Simulation summary

## orthorhombic Y6Co2Au (Immm)
r2SCAN meta-GGA results
mean Bader charge (Y): 1.09 e
mean Bader charge (Co): -1.95 e
mean Bader charge (Au): -2.68 e

## orthorhombic Lu2Ni3Si5 (Ibam)
r2SCAN meta-GGA results
resistivity times mean free path along worst axis: 33.7 ×10⁻¹⁶ Ω m²

## rhombohedral Na2BaSrBr6 (R3)
r2SCAN+rVV10 results
electron density of states mass: 0.36 m_e
effective density of conduction states at 300 K: 5.5e+18 per cm³
distance to the next conduction band: 1.03 eV
hole mass: 5.0 m_e
hole density of states mass: 4.6 m_e
effective density of valence states at 300 K: 2.5e+20 per cm³

## cubic Ce3Al (Pm-3m)
r2SCAN meta-GGA results
site moments (Ce): 1.09 μB
site moments (Al): -0.08 μB

## B2 NiBe
r2SCAN meta-GGA results
colour CIELAB (L*): 80
colour CIELAB (a*): -1
colour CIELAB (b*): 3
colour CIELAB (C*): 3

## CoP2O6 (C2/c)
r2SCAN+U results
magnetisation: 0.16 T

## orthorhombic Mg6Ir (Cmcm)
r2SCAN meta-GGA results
plasma frequency: 4.54 eV
rms Fermi velocity: 6.01 ×10⁵ m/s
resistivity times mean free path: 15.5 ×10⁻¹⁶ Ω m²
lowest plasma frequency: 3.69 eV
highest plasma frequency: 5.41 eV
resistivity times mean free path along best axis: 11.8 ×10⁻¹⁶ Ω m²

## orthorhombic K3CuH4 (Pmmn)
r2SCAN meta-GGA results
remark: elastically unstable
elastic constant (C11): 35.5 GPa
elastic constant (C12): 13.0 GPa
elastic constant (C13): 5.7 GPa
elastic constant (C22): 41.9 GPa
elastic constant (C23): 17.5 GPa
elastic constant (C33): 36.0 GPa

## Cs2CrP3O10 (P21/c)
r2SCAN+U shifted to the HSE06 gap results
refractive index at long wavelengths: 1.59
electronic permittivity: 2.54
refractive index at 589 nm: 1.61
birefringence at long wavelengths: 0.018
birefringence at 589 nm: 0.020
Abbe number: 60

## hexagonal TaVGaC (P63mc)
r2SCAN meta-GGA results
mean Bader charge (Ta): 1.29 e
mean Bader charge (V): 1.25 e
mean Bader charge (Ga): -0.64 e
mean Bader charge (C): -1.89 e

## tetragonal K2AgNbO4 (I-4)
HSE06 hybrid DFT results
calculated least direct gap: 4.59 eV
calculated band gap with spin-orbit coupling: 3.51 eV

## triclinic C16H11Cl4CsO6 (P-1)
r2SCAN+rVV10 results
electrons per atom (filled shells, O 2p): 4.5
band centre from the valence band top (filled shells, O 2p): -3.88 eV
electrons per atom (filled shells, Cl 3p): 5.1
band centre from the valence band top (filled shells, Cl 3p): -3.37 eV

## orthorhombic H2SeO4 (P212121)
r2SCAN+rVV10 results
formation energy: -0.8 eV per atom
expt.: formation enthalpy -538.1 kJ/mol (orthorhombic, 298 K)

## LaFeZnAl2 (P4/mmm)
r2SCAN meta-GGA results
log moment slope with log volume: 1.93
hydrostatic bulk modulus: 73.7 GPa

## InGeNbO6 (P42nm)
r2SCAN meta-GGA results
shear modulus: 100 GPa
Young's modulus: 260 GPa
Poisson ratio: 0.30
density: 6.18 g/cm³
hydrostatic bulk modulus: 216 GPa
universal anisotropy index: 1.3

## Sr2Mg3GaSn4 (P-4m2)
r2SCAN meta-GGA results
permittivity at 633 nm (ε1): 6.0
permittivity at 633 nm (ε2): 21

## tetragonal CuMgNiF6 (P42nm)
r2SCAN+U results
energy above hull: 16 meV/atom
density: 4.35 g/cm³

## rhombohedral Bi2ScInO6 (R3)
r2SCAN shifted to the HSE06 gap results
onset of direct absorption at 1 per μm: 4.40 eV
calculated onset above band gap: 0.24 eV
onset of direct absorption at 10 per μm: 4.44 eV
direct absorption at 589 nm: 0.00 per μm
efficiency of an ideal solar cell 0.5 μm thick by direct absorption: 0.0 %

## tetragonal LaSc4Pd5 (P4/mmm)
r2SCAN meta-GGA results
states at the Fermi level: 0.52 per eV per atom

## orthorhombic CsUTeO6 (Imma)
r2SCAN shifted to the HSE06 gap results
onset of direct absorption at 1 per μm: 4.60 eV
calculated onset above band gap: 1.74 eV
onset of direct absorption at 10 per μm: 5.77 eV
direct absorption at 589 nm: 0.00 per μm
efficiency of an ideal solar cell 0.5 μm thick by direct absorption: 0.1 %

## tetragonal Ba3Cu2O4F2 (I4/mmm)
r2SCAN+U results
electrons per atom (filled shells, Ba 5p): 5.9
band centre from the valence band top (filled shells, Ba 5p): -11.26 eV
electrons per atom (filled shells, Cu 3d): 9.3
band centre from the valence band top (filled shells, Cu 3d): -3.90 eV
electrons per atom (filled shells, O 2p): 5.3
band centre from the valence band top (filled shells, O 2p): -2.11 eV

## tetragonal HfTi8 (I4/mmm)
r2SCAN meta-GGA results
absorption of a small sphere in water (400 to 700 nm): 14 μm²/μm³
absorption of a small sphere in water (700 to 1350 nm): 5.2 μm²/μm³

## Sr2PaS4 (Pbam)
r2SCAN+rVV10 shifted to the HSE06 gap results
refractive index at 589 nm (along a): 2.27
refractive index at 589 nm (along b): 2.31
refractive index at 589 nm (along c): 2.30

## monoclinic KNa2Tl3Br6 (C2/m)
HSE06 hybrid DFT results
calculated band gap: 3.8 eV